DFT results

gas-phase reaction NbBr5 + CH3OH → Nb(CH3O)Br4 + HBr / ωB97X-D3(BJ) / Nb-O distance (new bond in the first product): 1.82 Å / Nb-O Mayer bond order (new bond in the first product): 1.15 / Hirshfeld charge on the Nb in the first product: 0.68 e / H-Br distance (new bond in the second product): 1.42 Å / H-Br Mayer bond order (new bond in the second product): 0.99
hydroxylated α-Al2O3(0001), with 15.3 bridging OH per nm², C atom (bonded to 2 H, C and Zn; one of 2 alike) of intact adsorbed ZnEt2, coverage 0.73 per nm² / PBEsol ΔSCF on r²SCAN+rVV10 geometries (remark: its lab check passed, but had no case like this) / core-level C 1s binding energy (from the vacuum level of the adsorbate-free surface, calibrated to one measured line): 288.03 eV
TaN(10-11) surface reaction Ta(NH)F3* → Ta(NH)F2* + F* (ε phase, N-terminated slab) / optB88-vdW//rev-vdW-DF2 (remark: the same calculation in rev-vdW-DF2 missed its lab check; an earlier saddle may be higher) / activation barrier from the adsorbed reactant: 0.40 eV
In–O bond cleavage in In(OH)F(H2O)-OIn(OH)2(H2O) (a cluster model of In2O3) by OH⁻ in aqueous solution, hydrolysis in 1 M etchant with 3 extra explicit solvent waters / PBE0-D3(BJ)/SMD//B3LYP-D4 (remark: this method missed its lab check; includes the metal's uptake of water; the metal may hold too few waters; forms with a further bridge, which can be much lower, were left out) / Gibbs energy of the reactant complex relative to the separated reactants (25 °C): -65.9 kJ/mol / Gibbs energy of the transition state relative to the separated reactants (In-O breaks, 25 °C): -36.8 kJ/mol / Gibbs energy of the product complex relative to the separated reactants (25 °C): -52.1 kJ/mol
clean (0001) facet of Ru, reaction [C4H7O2]* + HfCl4 → Cl* + [C4H7O2]HfCl3* at a full inhibitor layer of butanoic acid (bound by nPrCOOH → C4H7O2* + ½ H2; 6.3 per nm²), less one molecule per cell,, 1.57 nm² supercell, gas pressure 10 Pa / transition-state theory on optB88-vdW//r²SCAN+rVV10 (remark: not checked against measurements; from a constrained structure, not a true saddle; the product can fall back, so it assumes a further step that takes 1 s; the top may be a constrained point on the way into the layer; with estimated vibrations) / log10 of the net rate per site in s⁻¹, ignoring competing reactions (150 °C): -17.3 / log10 of the net rate per site in s⁻¹, ignoring competing reactions (250 °C): -16.0 / log10 of the net rate per site in s⁻¹, ignoring competing reactions (350 °C): -15.5
single MoS2 sheet, recoil ejection of S from the surface, kick 25° from the outward normal at a random open azimuth to the S atom, which has 3 S-Mo bonds to the surface and is outermost, 1.40 nm² cell at 0 K / HSE06 on r²SCAN geometries (remark: not checked against measurements) / frozen-atom removal energy (to take neutral S far away with every atom frozen): 6.08 eV
methyl-terminated amorphous SiO2 with residual OH (2.8 Si-CH3 and 1.4 OH per nm²), a model of SiOCH, RuO4 adsorbed on a full inhibitor layer of acetic acid (bound by AcOH + OH* → C2H3O2* + H2O; 0.7 per nm²), 1.45 nm² supercell, gas pressure 10 Pa / transition-state theory on ωB97M-V//r²SCAN+rVV10 (remark: not checked against measurements; one patch of a glass that a learned potential made; the slab may have a lower form; with estimated vibrations) / log10 of the equilibrium fractional coverage by the intact molecule, ignoring reactions (250 °C): -6.5
baddeleyite (zirconia), point defect La_{Zr}, charge +2, spin 3/2, about C1 symmetry, nucleus: O with 3 Zr at 2.14 to 2.20 Å, 1 La at 2.38 Å and 1 O at 2.39 Å, 2.39 Å from the atom with the most spin / PBEsol on HSE06 geometries (remark: a lower, rearranged state exists; the sign means little, as η is near 1) / quadrupole coupling eQVzz/h of ¹⁷O: -0.36 MHz
polar orthorhombic (Pca21) HfO2, (011) film at -3% biaxial strain, uniform polarization reversal with the polar and spacer layers swapping roles / LDA (remark: not checked against measurements) / switching barrier: 57.2 meV per formula unit / spontaneous polarization (half the charge switched along c): 62.0 μC/cm²
(001)-oriented polar orthorhombic Hf0.5Zr0.5O2 (space group Pca2_1) between short-circuited (110)-oriented tungsten electrodes, 8 cation planes thick, ordered alloy, bcc W strained to fit the film, abrupt single-domain model, polarization counted from cubic fluorite, with Ti in place of all the outermost cations at its top interface, at the bottom electrode / r²SCAN+rVV10 (remark: this method missed its lab check; includes any change in the interface's bonding) / change in the electron barrier on polarization switching (pointing away from the electrode minus toward it): -0.29 eV / change in the electron barrier on polarization switching (pointing away from the electrode minus toward it, scaled to a thick film): -0.27 eV / effective screening length: -0.022 Å
Sr-doped antipolar orthorhombic Pbca HfO2 with 3.12% Sr on the cation sites and 1.56% charge-compensating O vacancies on the O sites, zero external stress, random alloy modelled by one Hf31SrO63 SQS / GGA-PBEsol (remark: not checked against measurements) / shortest edge of the pseudocubic cell: 4.997 Å / middle edge of the pseudocubic cell: 5.074 Å / longest edge of the pseudocubic cell: 5.233 Å
vapor-phase ligand metathesis of In(CH3)3 with SiCl4 giving In(CH3)2Cl and SiCl3CH3 / PW6B95-D3(BJ)//ωB97X-D3(BJ) (remark: not checked against measurements) / reaction enthalpy at 298 K: -95.8 kJ/mol
splitting of chemisorbed CH3NH into adsorbed CH2NH and a hydrogen adatom on Al-terminated Al3Ti(110) / RPBE//rev-vdW-DF2 (remark: not checked against measurements) / reaction energy (each species adsorbed separately): 1.16 eV
transition state of the gas-phase reaction MoO2Cl2 + C6H5OH → MoO(OC6H5)(OH)Cl2, singlet path; second reactant: a molecular model of a phenolic hydroxyl; surface modeled: an oxidised carbon mask, or a resist / ωB97X-D3(BJ) / magnitude of the imaginary frequency: 1370 cm-1 / total Hirshfeld charge on the first reactant's atoms: 0.00 e
gas-phase electron-impact dissociative ionization e + InHFCl → InHCl⁺ + F + 2e / CCSD(T)//ωB97X-D3(BJ) (remark: not checked against measurements) / thermochemical threshold energy at 0 K: 12.23 eV
bare C54-TiSi2(001), Si atom (bonded to H and 3 C) of intact adsorbed SiHMe3, coverage 0.64 per nm² / PBEsol ΔSCF on r²SCAN+rVV10 geometries (remark: not checked against measurements; the thin slab distorts; the surface is metastable, as it has a lower form; at best metastable, as a reacted form is lower) / core-level Si 2p3/2 binding-energy shift (relative to Si bonded to H and 3 C in gaseous SiHMe3, after adding the adsorbate-free surface's work function): -0.95 eV